DFT results

the aqueous cleavage of the Ge-Ge bond of Ge(GeH3)3-GeH3 (a cluster model of germanium) by F⁻, 3 further explicit waters, etchant at 1 mol/L, direct path with no adduct | ωB97M-V/C-PCM//B3LYP-D4 (remark: this method missed its lab check; in ωB97M-V/SMD it lies below a neighboring minimum, so is no barrier from that side) | Gibbs energy of the first transition state relative to the separated reactants (Ge-F forms and Ge-Ge breaks, 25 °C): 139.6 kJ/mol
aqueous oxidation of the Si-Si bond of SiH-Si under the dimer of a nine-atom cage cut from Si(100) and capped with H (a cluster model of silicon) by HO2⁻, 3 extra explicit H2O, [etchant] = 1 M, multistep oxidation pathway | r2SCAN-D4/SMD//B3LYP-D4 (remark: this method missed its lab check; the vibrations don't confirm a saddle) | Gibbs energy of the first transition state relative to the separated reactants (Si-O forms, 25 °C): 28.3 kJ/mol
aqueous Si-Cl bond hydrolysis in the halogen-etched Si model cluster SiH(SiH$_{3}$)$_{2}$-Cl, associative mechanism, in pure water, 3 extra water molecules treated explicitly | r2SCAN-D4/SMD//B3LYP-D4 (remark: this method missed its lab check; no saddle was found, so a constrained structure stands in for it) | Gibbs energy of the first transition state relative to the separated reactants (Si-O forms, 25 °C): 29.8 kJ/mol
aqueous cleavage of the Si-O bond of Si(OH)3-OSiH3 (a cluster model of SiO2) by water (helped by NH4⁺), extra explicit waters: 3, etchant: 1 M, mechanism: associative | PBE0-D3(BJ)/SMD//B3LYP-D4 (remark: this method missed its lab check; in ωB97M-V/SMD it lies below a neighboring minimum, so is no barrier from that side) | Gibbs energy of the first transition state relative to the separated reactants (Si-O forms and H transfer, 25 °C): 75.3 kJ/mol | Gibbs energy of the second transition state relative to the separated reactants (H transfer, 25 °C): 81.7 kJ/mol | Gibbs energy of the third transition state relative to the separated reactants (Si-O breaks, 25 °C): 81.4 kJ/mol